Computed values

Crystal	Space group	Method	N(E) within ~0.4 eV of E_F [states/eV per atom]
CaLaAl2Si2	P-3m1	LDA+SOC	0.439